Calculated properties

## Cu2SiSe3 (Imm2)
DFT-PBEsol results
Debye characteristic temperature from elastic data: 290.1 K

## VB3 (vanadium boride) (C2/m)
DFT-PBEsol results
Debye characteristic temperature from elastic data: 1230 K